Computed values

Task: estimate the HSE06 hybrid DFT result for Li2GaBS4 in I-4.
Answer: net spin moment 0.00 μB per atom

Task: estimate the r2SCAN meta-GGA result for MgPtO2(OH)2 in P2_1/c.
Answer: net spin moment 0.00 μB per atom

Q: What does r²SCAN+rVV10 give for BaPdGa6 in P4/mmm?
A: The net spin moment is 0.00 μB per atom.

Q: What does r2SCAN meta-GGA give for TiWN2 in R3m?
A: The net spin moment is 0.00 μB per atom.

Q: What does r²SCAN+rVV10 give for InOF in P21/c?
A: The net spin moment is 0.00 μB per atom.

Task: estimate the r²SCAN+rVV10 result for HfTe8 in R-3.
Answer: net spin moment 0.00 μB per atom

Task: estimate the r2SCAN meta-GGA result for Ti48Si15Bi in P-6m2.
Answer: net spin moment 0.00 μB per atom

Task: estimate the r²SCANh result for Y4Bi4AuRhSn6O28 in P1.
Answer: net spin moment 0.00 μB per atom